interstitial C at the (101) twin boundary in MnP-type NiSi, most stable site, one solute atom per 1.01 nm²
functional: r2SCAN
Bader partial charge of the C impurity atom: -2.69 e